near-interface oxygen interstitial in SiO2/4H-SiC(11-20), 1.1 Å into the 4H-SiC from interface 2, bonded to 2 Si at charge 0, bonded to 2 Si at charge -2; HSE06 hybrid DFT (remark: one site in one model; its rebonding leaves an atom further out short of a bond; the defect moves or rebonds away from this site; its depth differs with its charge; this method missed its lab check); transition level above valence band of 4H-SiC (0/-1) 1.73 eV; transition level below conduction band of 4H-SiC (0/-1) 1.40 eV; transition level above valence band of amorphous SiO2 (0/-1) 3.86 eV; transition level below conduction band of amorphous SiO2 (0/-1) 3.61 eV